Computed values

PBEsol predicts that orthorhombic Fe5Pt3 (space group Cmmm) has a formation energy per atom of -0.09 eV per atom.
r²SCAN+rVV10 gives monoclinic CuHfTaTe5 (space group C2/m) a formation energy per atom of -0.52 eV per atom.
r2SCAN gives monoclinic Ba2WPN5 (space group P21/m) a formation energy per atom of -0.99 eV per atom.
r2SCAN predicts that HfMo2O6 (space group P42/mnm) has a formation energy per atom of -2.56 eV per atom.
r²SCAN+rVV10 gives orthorhombic La2ZnNiS6 (space group Pmc21) a formation energy per atom of -1.46 eV per atom.
r2SCAN predicts that orthorhombic Co3WN5 (space group C2221) has a formation energy per atom of 0.14 eV per atom.
r2SCAN predicts that triclinic Cu2TiO5 (space group P-1) has a formation energy per atom of -1.58 eV per atom.
r²SCAN+rVV10 gives triclinic MgAuScSiS4 (space group P1) a formation energy per atom of -1.26 eV per atom.